At the HSE06 ΔSCF on r2SCAN geometries level, a defect pair of aluminum incorporated on the zinc sublattice and sodium incorporated on the zinc sublattice (Al_Zn–Na_Zn) in zinc-blende ZnS in F-43m (charge 0, atom: Al with 4 S at 2.22 to 2.29 Å, part of the defect) (remark: such values missed their lab check, which had only other elements) shows an Al 2p XPS chemical shift vs. Al on the Zn site (q = +1) of -0.47 eV.

At the RPBE//r2SCAN+rVV10 level, the reaction F* + H* → HF(g) (recombinative desorption) at an adatom and the nearest rest atom (Ge-F and Ge-H) on otherwise clean Si(111)-2×2 with adatoms (1.54 nm² cell) (remark: r2SCAN+rVV10 missed its lab check on barriers) shows a barrier height of 1.83 eV and an energy barrier of the reverse surface reaction, from adsorbed products of 0.53 eV.

According to r2SCAN+rVV10//rev-vdW-DF2, the reaction NiCp(NO)(g) + 1/2 (CH3)3CNH2(g) → Ni(s) + 9/4 C2H4(g) + 3/2 HCN(g) + CO(g) (remark: this method missed its lab check, putting depositions too far uphill) has a reaction energy without zero-point or thermal corrections of 2.48 eV, a ΔG at 200 °C with each gas at 1 bar of -0.40 eV, a ΔG at 300 °C with each gas at 1 bar of -0.94 eV and a ΔG at 400 °C with each gas at 1 bar of -1.47 eV.

At the r2SCAN meta-GGA level, a defect pair of fluorine incorporated on the oxygen sublattice and niobium incorporated on the hafnium sublattice (F_O–Nb_Hf) in monoclinic HfO₂ (in its lowest form at each charge) (remark: the supercell may bias an open shell's anisotropy; not checked against measurements) shows a dE_f/dε for biaxial strain in the (001) plane, tension positive, q = 0 of -10 meV/% and a strain coefficient of the formation energy for uniaxial stress along [100], tension positive, charge state q = 0 of -26 meV/%.

According to ωB97M-V/C-PCM//B3LYP-D4, H₃O⁺-assisted cleavage of the Si–Ge bond by HF in water for the Si(OH)₃-GeH₃ cluster model of SiGe (3 further explicit waters, etchant at 1 mol/L, its parts already together, associative path) (remark: this method missed its lab check; ωB97M-V's barriers for Ge and SiGe are far above those from measured etch rates) has a Gibbs free energy barrier at 25 °C (largest rise from the reactants or any preceding minimum) of 90.9 kJ/mol and a common logarithm of the transition-state theory (TST) rate per bond per second with 1 molar pre-associated etchant at 25 °C of -3.1.

At the RPBE level, Mg at the [1-210](20-21) STGB in hcp Ru (tilt axis [1-210], boundary plane (20-21)) (one solute atom per 0.72 nm²) (remark: the same calculation in r2SCAN missed its lab check) shows a minimum segregation energy over all sites, relative to a substitutional site in bulk Ru (negative if bound) of -0.94 eV.

At the r2SCAN+rVV10 level, the Ge(111) surface with each top-layer Ge bonded to one H, after 7.2 O/nm² are adsorbed (1.25 nm² cell) shows an average Bader charge, before surface modification, on surface Ge atoms that receive 1 added O of 0.31 e, a ⟨q_Bader⟩ after modification, surface Ge coordinated by 1 added O of 0.67 e, a ⟨d(Ge–Ge)⟩ of the intact back bonds before modification for surface Ge bonded to 1 of the added O atoms of 2.438 angstrom and a post-modification average Ge–Ge back-bond distance (unbroken bonds) at surface Ge sites with 1 added O of 2.433 angstrom.

At the HSE06 hybrid DFT level, a defect pair of aluminum incorporated on the yttrium sublattice and an interstitial hydrogen atom (Al_Y–Hᵢ) in bixbyite Y₂O₃ (charge 0, spin 1/2, on the Y site with 6 O at a mean 2.28 Å, about C1 symmetry) (remark: this charge is never the stable one) shows an integrated spin density summed over all Al sites of 0.00 electrons, an integrated spin density summed over all H sites of 0.55 electrons, an integrated spin density summed over all O sites of 0.44 electrons and an integrated spin density summed over all Y sites of 0.02 electrons.

At the RPBE on r2SCAN geometries level, one impact of a neutral 25 eV Kr atom on initially bare Si(100), with buckled dimers (p(2×2)), after adding 10.2 Cl per nm² (incident along the normal, on a line that passes 1.55 Å from Cl 0.7 Å below the top and 1.81 Å from Cl 1.9 Å below the top, slab at 0 K, at the moment of the greatest force on the projectile) (remark: not checked against measurements; one trajectory, not a mean) shows a relative potential energy (reference: substrate at rest, projectile far from the surface) of 5.06 eV.

At the HSE06 hybrid DFT level, Tc on Si's site in 4H-SiC in P63mc (4H polytype, charge +1, spin 1, on the quasi-cubic site of Si, about C3v symmetry, nucleus: Tc with 4 C at 1.97 to 1.99 Å, part of the defect and with the most spin) shows a Voronoi spin population of the atom of 1.572 electrons, a site-projected net spin of s character (PAW sphere) of 0.010 electrons, a spin-up minus spin-down p occupation in the atom's PAW sphere of -0.006 electrons, an atomic d spin population ρ_d (PAW sphere) of 1.460 electrons and a f component of the site's PAW-sphere spin magnetisation of -0.001 electrons.

According to r2SCAN meta-GGA, an O atom (bonded to 2 In, 1 Ga and 1 Zn; 3.58 Å from the defect) at an O vacancy (charge +2; the missing O was bonded to 1 In, 2 Ga and 1 Zn; nearest metals Zn at 2.4 Å, Ga at 2.5 Å, In at 2.8 Å, Ga at 2.9 Å and Ga at 3.5 Å) in amorphous In-Ga-Zn oxide (In:Ga:Zn = 3:2:1) (remark: not checked against measurements; a learned potential made the glass; without the cell's charged background, about 0.2 eV higher per unit of positive charge; with the core hole its sign may differ) has an initial-state O 1s core-level binding energy shift relative to the O average in the defect-free film of 0.38 eV and a defect-induced initial-state shift in the O 1s binding energy of the same atom of 0.15 eV.

According to PBEsol on r2SCAN+rVV10 geometries, a (111) superlattice of rock-salt MgO and BeO (4 and 2 cation planes in turn, stress-free, space group P21/m, pseudocubic axes a ≤ b ≤ c) (remark: not checked against measurements) has an average oxygen Born charge along a of -1.93 e, an avg. O Born effective charge (BEC, bb component) of -1.93 e and an avg. O Born effective charge (BEC, cc component) of -1.84 e.

According to HSE06 hybrid DFT, a defect pair of calcium incorporated on the gallium sublattice and titanium incorporated on the gallium sublattice (Ca_Ga–Ti_Ga) in β-Ga₂O₃ (charge +1, spin 1/2, on the Ga site with 6 O at a mean 2.00 Å and the Ga site with 6 O at a mean 2.00 Å, about C1 symmetry, nucleus: O with 3 Ga at 1.84 to 1.97 Å, 2.79 Å from the atom with the most spin) has a spin-up minus spin-down p occupation in the atom's PAW sphere of 0.056 electrons.

At the r2SCAN-D4//ωB97X-D3(BJ) level, the gas-phase protolysis MoH2(EtCp)2 + HI → MoH2(EtCp)I + EtCpH (EtCpH: 1-ethylcyclopentadiene) (remark: the same calculation in ωB97M-V missed its lab check on transition metals' reaction enthalpies) shows an enthalpy change from reactants to products at 298 K of 118.4 kJ/mol.

At the HSE06 on r2SCAN geometries level, an O atom (bonded to 1 In, 1 Ga and 2 Zn; 3.38 Å from the defect) at an O vacancy (charge +2; the missing O was bonded to 1 Ga and 3 Zn; nearest metals Zn at 2.2 Å, Ga at 2.2 Å, Zn at 2.2 Å, Zn at 2.6 Å and Ga at 3.2 Å) in a-In–Ga–Zn–O with cation ratio In:Ga:Zn = 2:1:3 (remark: such values missed their lab check; a learned potential made the glass; includes a lasting rearrangement of the glass; the sign means little, as η is near 1) shows a NQCC C_Q for ¹⁷O of 3.01 MHz.

At the HSE06 hybrid DFT level, an O vacancy near the amorphous SiO₂/β-Ga₂O₃(-201) interface (1.5 Å into the amorphous SiO2 from interface 1, total charge +1, reaction: among the atoms of Si-H-Si, a step that breaks Ga-O, O-Si and Si-H and forms Ga-O, Ga-O and O-H) (remark: one path at one site in one model; may include a change elsewhere in the stack; not checked against measurements) shows a ΔE_rxn of 1.43 eV.

According to HISS, bismuth incorporated on the titanium sublattice (Bi_Ti) in anatase TiO₂ in I4₁/amd (net spin 1 μB at charge 0 and 0 μB at charge -1) (remark: one charge is never the lowest (negative U); such values missed their lab check) has a vertical emission energy for radiative electron capture at charge state 0 of 0.50 eV and a vertical photoionization energy for electron emission from charge state -1 of 2.57 eV.

At the rev-vdW-DF2 level, the reaction SiHCl3* → SiHCl2* + Cl* on Si-terminated IrSi(011) (axes b < a < c) precovered with 2.5 CH2CHCH2 per nm² (1.57 nm² cell) (remark: this method missed its lab check on clean surfaces' barriers; the barrier may be too high, as the path starts above the reactants' lowest state; the layer rearranges into a higher form than its reference, and a lower one may exist; the clean surface's value is doubtful; the saddle is mainly another motion than the bond's breaking; further bonds break past the saddle) shows a transition-state destabilisation relative to the clean surface, both energies referenced to the gas (positive = less stable) of 0.68 eV.

At the LAK on r2SCAN geometries level, an O atom (neighbours Ga at 1.87 Å (which has 4 O), Ga at 1.94 Å (4 O), Ga at 2.07 Å (5 O), In at 2.43 Å (6 O); 3.42 Å from the defect) at an O vacancy holding one H (charge +1; as H on metal; the missing O was bonded to 1 In, 1 Ga and 2 Zn; nearest metals Zn at 1.9 Å, Zn at 1.9 Å, In at 2.2 Å, Ga at 2.5 Å and Ga at 3.6 Å) in a-In–Ga–Zn–O with cation ratio In:Ga:Zn = 1:4:1 (remark: such values missed their lab check; a learned potential made the glass) shows a NQCC C_Q for ¹⁷O of 2.28 MHz and a quadrupole asymmetry parameter η of 0.70.

At the r2SCAN meta-GGA level, an O atom (bonded to 3 In and 1 Zn; 3.44 Å from the defect) at an O vacancy (charge 0; the missing O was bonded to 4 In; nearest metals In at 1.6 Å, In at 1.9 Å, In at 2.0 Å, In at 2.7 Å and In at 3.6 Å) in amorphous In-Ga-Zn oxide (In:Ga:Zn = 4:1:1) (remark: not checked against measurements; a learned potential made the glass; with the core hole its sign may differ) shows an initial-state O 1s core-level binding energy shift relative to the O average in the defect-free film of 0.57 eV and a defect-induced initial-state shift in the O 1s binding energy of the same atom of 0.10 eV.

According to HSE06 hybrid DFT, cation–anion codoped Pca2₁ Hf₀.₅Zr₀.₅O₂ (Gd on 12.5% of cation sites, F on 6.25% of anion sites) (stress-free, one quasi-random Hf14Zr14Gd4O60F4 cell) (remark: not checked against measurements) has an a-axis lattice parameter of 5.300 angstrom, a unit-cell parameter b of 5.099 angstrom and a cell parameter c of 5.140 angstrom.

According to HISS, silver incorporated on the titanium sublattice (Ag_Ti) in tetragonal SrTiO₃ (net spin 2 μB at charge -1 and 1 μB at charge -2) (remark: depends on the cell's size; may include a distortion of the host itself; such values missed their lab check) has a photoluminescence linewidth at 0 K for recombination of a conduction-band electron with the defect in charge state -1 of 0.49 eV and a spectral width of the emission at T = 0 K (h⁺ capture, initial q = -2) of 0.49 eV.

According to DFT (PBEsol), the step along [01-1] (that of faces tilted towards (111)) on the (211) surface of W in Im-3m (unreconstructed, one layer high, from the vicinal (855) surface with terraces 11.8 Å wide) has a reduction in step energy per period due to relaxation of 154 meV, a number of missing neighbors within 3.28 Å per step period, in excess of those of the terraces of 1.33, a step-edge repeat length of 4.46 angstrom and a h_step of 1.29 angstrom.

At the DD-PBE0 + transition-state theory with r2SCAN prefactors level, interstitial H in amorphous In-Ti oxide (In:Ti = 5:1) (155-atom sample no. 6) (remark: a learned potential made the glass; the activation energy is too high, to judge by measurements on In-Ga-Zn oxides) shows an activation energy of the defect's diffusivity at charge +1, 100 to 400 °C of 1.32 eV and a log10 D_0 (cm²/s), q = +1, 100–400 °C of -0.9.